Simulation summary

compound & case & method & remark & result \\
\hline
gallium- and scandium-doped Pca2_1 Hf$_{0.5}$Zr$_{0.5}$O$_2$ with the two dopants on 6.25% and 6.25% of the cation sites respectively and 3.12% of the O sites vacant for charge compensation & stress-free, one quasi-random Hf14Zr14Ga2Sc2O62 cell & hybrid DFT (HSE06) & the polar phase is strongly distorted; a more distorted form of the stress-free polar phase is lower & mean static permittivity (at fixed strain) 23.9; static permittivity along the long axis a (at fixed strain) 19.8; static permittivity along b (at fixed strain) 24.0; static permittivity along the polar axis c (at fixed strain) 27.8 \\
HfO$_2$, tetragonal, S.G. P42/nmc, 12.5% of cation sites occupied by Si & stress-free, one quasi-random Hf28Si4O64 cell & hybrid DFT (HSE06) & the same calculation in r2SCAN+rVV10 missed its lab check; the tetragonal cell is distorted, and is tetragonal only on average; the cell is held, and may deform if free & mean static permittivity (at fixed strain) 24.4; lowest principal static permittivity (at fixed strain) 16.9; middle principal static permittivity (at fixed strain) 22.4; highest principal static permittivity (at fixed strain) 33.8 \\
monoclinic (P21/c) ZrO$_2$ with Al on 12.5% and Ti on 6.25% of cation sites and compensating vacancies on 3.12% of O sites & stress-free, one quasi-random Zr26Al4Ti2O62 cell & hybrid DFT (HSE06) & - & mean static permittivity (at fixed strain) 19.9; lowest principal static permittivity (at fixed strain) 16.5; middle principal static permittivity (at fixed strain) 19.4; highest principal static permittivity (at fixed strain) 23.8 \\
polar orthorhombic HfO$_2$ (space group Pca2_1) with 3.12% of the cations replaced by Ta and 1.56% of the anions replaced by N & stress-free, one quasi-random Hf31TaO63N cell & DFT (r2SCAN) & - & mean static permittivity (at fixed strain) 22.1; static permittivity along the long axis a (at fixed strain) 19.4; static permittivity along b (at fixed strain) 24.1; static permittivity along the polar axis c (at fixed strain) 22.8 \\
P21/c HfO$_2$ with 12.5% of the cations replaced by Pr, charge-balanced by O vacancies at 3.12% site concentration & stress-free, one quasi-random Hf28Pr4O62 cell & hybrid DFT (HSE06) & - & mean static permittivity (at fixed strain) 17.7; lowest principal static permittivity (at fixed strain) 15.5; middle principal static permittivity (at fixed strain) 18.1; highest principal static permittivity (at fixed strain) 19.7 \\
monoclinic ZrO$_2$, space group P21/c, with Al on 6.25% and Ta on 6.25% of cation sites & clamped to the polar phase's (001) plane at +2% biaxial strain, in its own lowest orientation, one quasi-random Zr28Al2Ta2O64 cell & DFT (PBEsol) & not checked against measurements & mean static permittivity (at fixed strain) 20.7; static permittivity normal to the film (at fixed strain, with its long axis in the film's plane and its twofold axis in the film's plane) 23.4; mean optical permittivity 5.25; lowest principal static permittivity (at fixed strain) 17.5; middle principal static permittivity (at fixed strain) 21.3; highest principal static permittivity (at fixed strain) 23.4 \\
polar orthorhombic (Pca21) Hf0.5Zr0.5O2 with uncompensated vacancies on 3.12% of the O sites & stress-free, one quasi-random Hf16Zr16O62 cell & DFT-LDA & not checked against measurements & mean static permittivity (at fixed strain) 22.8; mean optical permittivity 5.83; static permittivity along the long axis a (at fixed strain) 20.5; static permittivity along b (at fixed strain) 24.9; static permittivity along the polar axis c (at fixed strain) 22.9 \\
tetragonal (P42/nmc) Hf0.5Zr0.5O2 with Y on 6.25% of the cation sites and compensating vacancies on 1.56% of the O sites & clamped to the polar phase's (111) plane at +1% biaxial strain, in its own lowest orientation, one quasi-random Hf15Zr15Y2O63 cell & DFT (r2SCAN) & the same calculation in r2SCAN+rVV10 missed its lab check; the tetragonal cell is distorted, and is tetragonal only on average & mean static permittivity (at fixed strain) 36.9; static permittivity normal to the film (at fixed strain, with its fourfold axis at about 55° to the film's normal) 30.5; lowest principal static permittivity (at fixed strain) 20.2; middle principal static permittivity (at fixed strain) 36.8; highest principal static permittivity (at fixed strain) 53.7 \\
tetragonal ZrO$_2$ (P42/nmc) whose cation sites are 3.12% La and 3.12% Y and whose O sites are 1.56% vacant for charge compensation & stress-free, one quasi-random Zr30LaYO63 cell & DFT-LDA & the same calculation in r2SCAN+rVV10 missed its lab check & mean static permittivity (at fixed strain) 38.6; lowest principal static permittivity (at fixed strain) 22.9; middle principal static permittivity (at fixed strain) 44.0; highest principal static permittivity (at fixed strain) 48.8 \\
Hf$_{0.5}$Zr$_{0.5}$O$_2$ with the monoclinic P21/c structure and 12.5% cationic substitution by Ce & clamped to the polar phase's (111) plane at +2% biaxial strain, in its own lowest orientation, one quasi-random Hf14Zr14Ce4O64 cell & DFT (r2SCAN) & not checked against measurements & mean static permittivity (at fixed strain) 22.5; static permittivity normal to the film (at fixed strain, with its long axis at about 55° to the film's normal, its twofold axis at about 55° to the film's normal and the normal within its obtuse angle) 23.3; mean optical permittivity 5.11; lowest principal static permittivity (at fixed strain) 19.6; middle principal static permittivity (at fixed strain) 23.4; highest principal static permittivity (at fixed strain) 24.5 \\
ZrO$_2$ in the tetragonal P42/nmc structure with La replacing 6.25% of the cations, charge-balanced by vacancies on 1.56% of the O sites & clamped to the polar phase's (001) plane at -3% biaxial strain, in its own lowest orientation, one quasi-random Zr30La2O63 cell & r²SCAN+rVV10 & this method missed its lab check; functionals disagree widely & mean static permittivity (at fixed strain) 43.3; static permittivity normal to the film (at fixed strain, with its fourfold axis along the film's normal) 19.8; lowest principal static permittivity (at fixed strain) 19.8; middle principal static permittivity (at fixed strain) 49.1; highest principal static permittivity (at fixed strain) 61.1 \\
polar orthorhombic HfO$_2$ (space group Pca2_1) with 6.25% of the cations replaced by Gd and 3.12% of the anions replaced by F & stress-free, one quasi-random Hf30Gd2O62F2 cell & r²SCAN+rVV10 & - & mean static permittivity (at fixed strain) 20.8; static permittivity along the long axis a (at fixed strain) 18.4; static permittivity along b (at fixed strain) 22.3; static permittivity along the polar axis c (at fixed strain) 21.7 \\
tetragonal HfO$_2$:Y,Ta (P42/nmc, 12.5% Y and 12.5% Ta relative to all cations) & stress-free, one quasi-random Hf24Y4Ta4O64 cell & r²SCAN+rVV10 & this method missed its lab check; the tetragonal cell is distorted, and is tetragonal only on average; functionals disagree widely & mean static permittivity (at fixed strain) 41.4; lowest principal static permittivity (at fixed strain) 24.7; middle principal static permittivity (at fixed strain) 43.8; highest principal static permittivity (at fixed strain) 55.8 \\
monoclinic (P21/c) Hf0.5Zr0.5O2 with Be on 3.12% of the cation sites and compensating vacancies on 1.56% of the O sites & clamped to the polar phase's (001) plane at -2% biaxial strain, in its own lowest orientation, one quasi-random Zr16Hf15BeO63 cell & r²SCAN+rVV10 & not checked against measurements & mean static permittivity (at fixed strain) 17.5; static permittivity normal to the film (at fixed strain, with its long axis along the film's normal and its twofold axis in the film's plane) 15.5; mean optical permittivity 4.71; lowest principal static permittivity (at fixed strain) 15.2; middle principal static permittivity (at fixed strain) 18.5; highest principal static permittivity (at fixed strain) 18.9 \\
In-substituted polar orthorhombic Hf$_{0.5}$Zr$_{0.5}$O$_2$ with In on 18.8% of cation sites and 4.69% of the O sites vacant to compensate it & stress-free, one quasi-random Hf13Zr13In6O61 cell & DFT-LDA & the polar phase is strongly distorted; a more distorted form of the stress-free polar phase is lower & mean static permittivity (at fixed strain) 26.4; static permittivity along the long axis a (at fixed strain) 22.9; static permittivity along b (at fixed strain) 26.2; static permittivity along the polar axis c (at fixed strain) 30.0 \\
tetragonal (P42/nmc) HfO2 with La on 12.5% of the cation sites and W on 6.25% of the cation sites & stress-free, one quasi-random Hf26La4W2O64 cell & DFT (r2SCAN) & the same calculation in r2SCAN+rVV10 missed its lab check; the tetragonal cell is distorted, and is tetragonal only on average & mean static permittivity (at fixed strain) 35.6; lowest principal static permittivity (at fixed strain) 22.7; middle principal static permittivity (at fixed strain) 39.5; highest principal static permittivity (at fixed strain) 44.6 \\
polar orthorhombic (Pca21) Hf0.5Zr0.5O2 with Gd on 6.25% of the cation sites, Ga on 6.25% of the cation sites and compensating vacancies on 3.12% of the O sites & stress-free, one quasi-random Hf14Zr14Gd2Ga2O62 cell & DFT (PBEsol) & - & mean static permittivity (at fixed strain) 26.0; static permittivity along the long axis a (at fixed strain) 21.1; static permittivity along b (at fixed strain) 26.4; static permittivity along the polar axis c (at fixed strain) 30.4 \\
Sc-substituted polar orthorhombic ZrO$_2$ with Sc on 6.25% of cation sites and 1.56% of the O sites vacant to compensate it & (001) film at 0% biaxial strain, one quasi-random Zr30Sc2O63 cell & DFT-LDA & not checked against measurements & mean static permittivity (at fixed strain) 24.5; static permittivity normal to the film (at fixed strain) 26.5; mean optical permittivity 5.44; static permittivity along the long axis a (at fixed strain) 21.0; static permittivity along b (at fixed strain) 26.0; static permittivity along the polar axis c (at fixed strain) 26.5 \\
P21/c Hf$_{0.5}$Zr$_{0.5}$O$_2$ with 6.25% of the cations replaced by Ba, charge-balanced by O vacancies at 3.12% site concentration & clamped to the polar phase's (111) plane at +2% biaxial strain, in its own lowest orientation, one quasi-random Hf15Zr15Ba2O62 cell & DFT (r2SCAN) & not checked against measurements & mean static permittivity (at fixed strain) 20.3; static permittivity normal to the film (at fixed strain, with its long axis at about 55° to the film's normal, its twofold axis at about 55° to the film's normal and the normal within its obtuse angle) 21.4; mean optical permittivity 4.77; lowest principal static permittivity (at fixed strain) 16.9; middle principal static permittivity (at fixed strain) 21.6; highest principal static permittivity (at fixed strain) 22.4 \\
P21/c ZrO$_2$ with 6.25% of the cations replaced by Sb, charge-balanced by O vacancies at 1.56% site concentration & stress-free, one quasi-random Zr30Sb2O63 cell & hybrid DFT (HSE06) & - & mean static permittivity (at fixed strain) 20.1; lowest principal static permittivity (at fixed strain) 17.6; middle principal static permittivity (at fixed strain) 20.8; highest principal static permittivity (at fixed strain) 21.9 \\
monoclinic (P21/c) ZrO2 with Sc on 3.12% of the cation sites and Nb on 3.12% of the cation sites & stress-free, one quasi-random Zr30ScNbO64 cell & DFT-LDA & - & mean static permittivity (at fixed strain) 19.8; lowest principal static permittivity (at fixed strain) 16.1; middle principal static permittivity (at fixed strain) 20.7; highest principal static permittivity (at fixed strain) 22.7 \\
Bi-substituted polar orthorhombic ZrO$_2$ with Bi on 6.25% of cation sites and 1.56% of the O sites vacant to compensate it & stress-free, one quasi-random Zr30Bi2O63 cell & DFT (r2SCAN) & - & mean static permittivity (at fixed strain) 26.9; static permittivity along the long axis a (at fixed strain) 22.9; static permittivity along b (at fixed strain) 28.3; static permittivity along the polar axis c (at fixed strain) 29.4 \\
Hf$_{0.5}$Zr$_{0.5}$O$_2$ in the tetragonal P42/nmc structure with Sc replacing 6.25% of the cations, charge-balanced by vacancies on 1.56% of the O sites & clamped to the polar phase's (111) plane at -2% biaxial strain, in its own lowest orientation, one quasi-random Hf15Zr15Sc2O63 cell & DFT (r2SCAN) & the same calculation in r2SCAN+rVV10 missed its lab check; the tetragonal cell is distorted, and is tetragonal only on average & mean static permittivity (at fixed strain) 34.3; static permittivity normal to the film (at fixed strain, with its fourfold axis at about 55° to the film's normal) 33.0; lowest principal static permittivity (at fixed strain) 18.5; middle principal static permittivity (at fixed strain) 39.3; highest principal static permittivity (at fixed strain) 45.2 \\
polar orthorhombic ZrO$_2$ (space group 29) with a cation-site Sn fraction of 18.8% & stress-free, one quasi-random Zr26Sn6O64 cell & hybrid DFT (HSE06) & - & mean static permittivity (at fixed strain) 24.9; static permittivity along the long axis a (at fixed strain) 18.5; static permittivity along b (at fixed strain) 26.3; static permittivity along the polar axis c (at fixed strain) 29.9 \\
HfO$_2$ in the tetragonal P42/nmc structure with Gd replacing 12.5% of the cations, charge-balanced by vacancies on 3.12% of the O sites & clamped to the polar phase's (001) plane at -2% biaxial strain, in its own lowest orientation, one quasi-random Hf28Gd4O62 cell & r²SCAN+rVV10 & this method missed its lab check; the tetragonal cell is distorted, and is tetragonal only on average & mean static permittivity (at fixed strain) 28.2; static permittivity normal to the film (at fixed strain, with its fourfold axis along the film's normal) 27.0; lowest principal static permittivity (at fixed strain) 26.4; middle principal static permittivity (at fixed strain) 28.3; highest principal static permittivity (at fixed strain) 30.0 \\
Nd-substituted polar orthorhombic HfO$_2$ with Nd on 12.5% of cation sites and 3.12% of the O sites vacant to compensate it & stress-free, one quasi-random Hf28Nd4O62 cell & DFT (PBEsol) & the polar phase is strongly distorted & mean static permittivity (at fixed strain) 25.6; static permittivity along the long axis a (at fixed strain) 21.8; static permittivity along b (at fixed strain) 27.5; static permittivity along the polar axis c (at fixed strain) 27.7 \\
polar o-HfO$_2$ (Pca21) with 12.5% Y on the cation sublattice, 3.12% compensating vacancies on the O sublattice and sequential dopant filling of neighboring cation planes normal to the a axis & stress-free, Hf28Y4O62 cell & r²SCAN+rVV10 & - & mean static permittivity (at fixed strain) 22.3; static permittivity along the long axis a (at fixed strain) 19.0; static permittivity along b (at fixed strain) 22.4; static permittivity along the polar axis c (at fixed strain) 25.3 \\
HfO$_2$, tetragonal, S.G. P42/nmc, 18.8% of cation sites occupied by Si & stress-free, one quasi-random Hf26Si6O64 cell & DFT-LDA & the same calculation in r2SCAN+rVV10 missed its lab check; the tetragonal cell is distorted, and is tetragonal only on average & mean static permittivity (at fixed strain) 25.9; lowest principal static permittivity (at fixed strain) 19.2; middle principal static permittivity (at fixed strain) 23.5; highest principal static permittivity (at fixed strain) 35.2 \\
tetragonal ZrO$_2$ (P42/nmc) whose cation sites are 6.25% Al and 3.12% Si and whose O sites are 1.56% vacant for charge compensation & stress-free, one quasi-random Zr29Al2SiO63 cell & r²SCAN+rVV10 & this method missed its lab check; the tetragonal cell is distorted, and is tetragonal only on average; the cell is held, and may deform if free & mean static permittivity (at fixed strain) 34.2; lowest principal static permittivity (at fixed strain) 21.1; middle principal static permittivity (at fixed strain) 34.4; highest principal static permittivity (at fixed strain) 47.2 \\
tetragonal ZrO$_2$:La,Ta (P42/nmc, 3.12% La and 3.12% Ta relative to all cations) & stress-free, one quasi-random Zr30LaTaO64 cell & r²SCAN+rVV10 & this method missed its lab check & mean static permittivity (at fixed strain) 56.6; lowest principal static permittivity (at fixed strain) 19.6; middle principal static permittivity (at fixed strain) 66.9; highest principal static permittivity (at fixed strain) 83.1 \\
Hf$_{0.5}$Zr$_{0.5}$O$_2$ in the tetragonal P42/nmc structure with Be replacing 6.25% of the cations, charge-balanced by vacancies on 3.12% of the O sites & stress-free, one quasi-random Hf15Zr15Be2O62 cell & DFT (PBEsol) & the same calculation in r2SCAN+rVV10 missed its lab check; functionals disagree widely & mean static permittivity (at fixed strain) 39.3; lowest principal static permittivity (at fixed strain) 20.9; middle principal static permittivity (at fixed strain) 46.7; highest principal static permittivity (at fixed strain) 50.4 \\
Fe-substituted polar orthorhombic HfO$_2$ with Fe on 18.8% of cation sites and 4.69% of the O sites vacant to compensate it & stress-free, one quasi-random Hf26Fe6O61 cell & r²SCAN+rVV10 & - & mean static permittivity (at fixed strain) 23.9; static permittivity along the long axis a (at fixed strain) 19.8; static permittivity along b (at fixed strain) 24.4; static permittivity along the polar axis c (at fixed strain) 27.5 \\